When SrMg2InGe (No. 107) is calculated with PET-MAD-S 1.6 (machine-learned potential), the second-order elastic constant C44 is 34.79 GPa, the Poisson's ratio (Voigt–Reuss–Hill average) is 0.217, the longitudinal sound velocity v_l (polycrystalline) is 4.353 km s⁻¹, the transverse wave speed c_T in a polycrystalline solid is 2.617 km s⁻¹ and the Debye temperature Θ_D from the average sound velocity is 292.7 K. We ran PET-OMat-S (machine-learned potential) on Ni4PtAl3 (No. 123) and found that its second-order elastic constant C44 is 115.5 GPa, its Poisson's ratio (Voigt–Reuss–Hill average) is 0.318, its longitudinal sound velocity v_l (polycrystalline) is 5.640 km s⁻¹, its transverse wave speed c_T in a polycrystalline solid is 2.914 km s⁻¹ and its Debye temperature Θ_D from the average sound velocity is 420.9 K. When CsMg4SbP2 (No. 123) is calculated with MACE-MPA-0+D3(BJ) (machine-learned potential), the second-order elastic constant C44 is 15.64 GPa, the Poisson's ratio (Voigt–Reuss–Hill average) is 0.219, the longitudinal sound velocity v_l (polycrystalline) is 4.149 km s⁻¹, the transverse wave speed c_T in a polycrystalline solid is 2.490 km s⁻¹ and the Debye temperature Θ_D from the average sound velocity is 274.4 K. When Ir2Co7Ni (P3m1) is calculated with PET-OMat-S (machine-learned potential), the second-order elastic constant C44 is 87.89 GPa, the Poisson's ratio (Voigt–Reuss–Hill average) is 0.272, the longitudinal sound velocity v_l (polycrystalline) is 5.319 km s⁻¹, the transverse wave speed c_T in a polycrystalline solid is 2.979 km s⁻¹ and the Debye temperature Θ_D from the average sound velocity is 432.9 K.